{"compound": "Zr3N2", "space_group": "C2/m, monoclinic", "method": "PBEsol", "electronic DOS in a window of about ±0.4 eV centered on the Fermi energy [states/eV per atom]": 0.444}
{"compound": "Ir2Ba(001) surface", "space_group": "P4332, cubic", "system": "10.0-Å-thick slab", "method": "LDA", "remark": "doubtful: it includes the strain energy of another functional's geometry", "γ_surf [J/m²]": 1.88}
{"compound": "HfSi2C3", "space_group": "P3m1, trigonal", "method": "SevenNet-0 (machine-learned potential)", "formation energy from the elements [eV/atom]": -0.20}
{"compound": "TiVMo2O10", "space_group": "P4", "method": "r2SCAN", "calculated largest eigenvalue gap in the neighborhood of the Fermi level [eV]": 1.259, "calculated HOMO-LUMO energy gap ΔE_HL [eV]": 0.918}
{"compound": "PdGa4Al", "space_group": "I4/mcm", "system": "neutral Pd-on-Ga antisite, 24-atom cell", "method": "r2SCAN", "electronic DOS in a window of about ±0.4 eV centered on the Fermi energy [states/eV per atom]": 0.303}
{"compound": "InP", "space_group": "P63/mmc, hexagonal", "method": "r2SCAN", "cell length a [Å]": 3.855, "lattice constant c [Å]": 6.553, "density ρ [g/cm^3]": 5.740, "average distance from each atom to its closest neighbor [Å]": 2.764, "average distance from In to its 6 nearest neighbors [Å]": 2.764, "experiment": "InP (cubic, F-43m): density 4.79 g/cm³"}
{"compound": "Ga3AlCd4Y4", "space_group": "Imm2, orthorhombic", "method": "r2SCAN", "density ρ [g/cm^3]": 6.409, "average distance from each atom to its closest neighbor [Å]": 2.838, "cell length a [Å]": 4.616, "b lattice parameter [Å]": 14.58, "lattice constant c [Å]": 8.020, "average distance from Al to its 3 nearest neighbors [Å]": 2.664}
{"compound": "Sn3Se4S2", "space_group": "Cm", "method": "rev-vdW-DF2", "volume [Å³ per atom]": 25.1}
{"compound": "CaBi", "space_group": "P4/mmm", "system": "(110) surface, 10.5 Å film", "method": "HSE06", "E_vac − E_F [eV]": 3.42}
{"compound": "IrBaO3", "space_group": "P63mc, hexagonal", "method": "r2SCAN", "electronic DOS in a window of about ±0.4 eV centered on the Fermi energy [states/eV per atom]": 0.448}
{"compound": "Ruddlesden-Popper TiSr2O4", "system": "Cu dopant on a Ti site (Cu_Ti), 1 out of 5", "method": "PBEsol", "substitution energy [eV]": 9.55}
{"compound": "Al4Ti2Hf", "space_group": "I4/mmm, tetragonal", "system": "Pb dopant on an Al site (Pb_Al), 1 out of 16", "method": "MACE-MPA-0 (machine-learned potential)", "substitution energy [eV]": 1.07}
{"compound": "MnNi4Si4Ge2", "space_group": "C2", "method": "HSE06", "remark": "doubtful: it includes the strain energy of another functional's geometry", "mixing energy relative to MnNi4Ge6 and MnNi4Si6 in the I-42m structure [meV per atom]": 0.487}
{"compound": "AlIn5", "space_group": "Cmmm, orthorhombic", "method": "r2SCAN", "cell length a [Å]": 5.096, "b lattice parameter [Å]": 13.30, "lattice constant c [Å]": 4.388}
{"compound": "AgCd2GaSe4", "space_group": "I-42m", "method": "r2SCAN", "formation energy from the elements [eV/atom]": -0.65}
{"compound": "Al5CoSc", "space_group": "P4/mmm, tetragonal", "system": "Mn dopant on a Co site (Mn_Co), 1 out of 4", "method": "LDA", "electronic DOS in a window of about ±0.4 eV centered on the Fermi energy [states/eV per atom]": 0.396}
{"compound": "TaNa2RbSe4(100) surface", "space_group": "I-42m, tetragonal", "system": "15.1-Å-thick slab", "method": "r²SCAN+D3(BJ)", "ionization energy [eV]": 6.10}
{"compound": "HfTiGa2", "space_group": "P4/mmm", "system": "W substituting for Hf, 1 in 8", "method": "PET-OMAD-S (machine-learned potential)", "substitution energy [eV]": 1.20}
{"compound": "Al2Ga2BAs5", "space_group": "Cm, monoclinic", "system": "neutral Al monovacancy (V_Al) (site 1 of 2), 30-atom simulation cell, with respect to the elemental phases", "method": "HSE06", "remark": "doubtful: it includes the strain energy of another functional's geometry", "defect formation energy [eV]": 4.47}
{"compound": "In2Hf", "space_group": "Cmmm, orthorhombic", "method": "PBEsol", "electronic DOS in a window of about ±0.2 eV centered on the Fermi energy [states/eV per atom]": 0.367, "Hill shear modulus [GPa]": 46.77, "Young's modulus (Voigt–Reuss–Hill average) [GPa]": 120.7, "Poisson's ratio (Hill)": 0.290, "polycrystalline longitudinal elastic wave velocity v_l [km/s]": 3.857, "polycrystalline shear wave velocity [km/s]": 2.098}
{"compound": "Bi2Ca3NaH(100) surface", "space_group": "Immm, orthorhombic", "system": "9.2-Å-thick slab", "method": "LDA", "electron affinity (EA) [eV]": 2.81}
{"compound": "Rh2YB2C(100) surface", "space_group": "I4/mmm, tetragonal", "system": "3.7-Å-thick slab", "method": "r2SCAN", "electronic DOS in a window of about ±0.2 eV centered on the Fermi energy [states/eV per atom]": 0.353}
{"compound": "Ga2AuSc3(110) surface", "space_group": "P4/mmm, tetragonal", "system": "7.2-Å-thick slab", "method": "LDA", "remark": "doubtful", "electronic DOS in a window of about ±0.2 eV centered on the Fermi energy [states/eV per atom]": 0.957}
{"compound": "LaRhSi2", "space_group": "Cmcm", "system": "(001) surface, 6.3 Å film", "method": "PBEsol", "E_vac − E_F [eV]": 3.85}
{"compound": "chalcopyrite InAgTe2", "system": "Sb dopant on an In site (Sb_In), 1 out of 10", "method": "HSE06", "cell length a [Å]": 6.545, "lattice constant c [Å]": 12.91, "mean dopant-site bond length (CN = 4) [Å]": 2.967, "change in cell volume per atom [%]": 0.995}
{"compound": "AlGa4PSb4", "space_group": "R3m, rhombohedral", "method": "HSE06", "remark": "doubtful: it includes the strain energy of another functional's geometry", "formation energy from the elements [eV/atom]": -0.27}
{"compound": "La2Pd3ZnSn4", "space_group": "C222", "system": "Ag substituting for Pd (5-fold site), 1 in 9", "method": "HSE06", "electronic DOS in a window of about ±0.4 eV centered on the Fermi energy [states/eV per atom]": 0.348}
{"compound": "ZrHfCSi(110) surface", "space_group": "P4/mmm, tetragonal", "system": "10.0-Å-thick slab", "method": "PBEsol", "electronic DOS in a window of about ±0.2 eV centered on the Fermi energy [states/eV per atom]": 0.220}
{"compound": "Ti3HfN4", "space_group": "I4/mmm, tetragonal", "system": "C dopant on a N site (C_N) (next to 1 Hf and 5 Ti), 1 out of 16", "method": "OFR2", "electronic DOS in a window of about ±0.4 eV centered on the Fermi energy [states/eV per atom]": 0.416}
{"compound": "Nb(001) surface", "space_group": "Cccm, orthorhombic", "system": "7.2-Å-thick slab", "method": "HSE12s+SOC", "E_vac − E_F [eV]": 4.80, "experiment": "Nb (bcc, Im-3m): work function 4.02 eV (single crystal, (001) face)"}
{"compound": "Zn3HgSe4(11-20) surface", "space_group": "P3m1, trigonal", "system": "10.1-Å-thick slab", "method": "PBEsol", "γ_surf [J/m²]": 0.26}
{"compound": "Zr2Al4C5", "space_group": "R-3m, rhombohedral", "system": "Pt dopant on an Al site (Pt_Al) (site 2 of 2), 25% Pt doping", "method": "SOGGA", "electronic DOS in a window of about ±0.4 eV centered on the Fermi energy [states/eV per atom]": 0.175}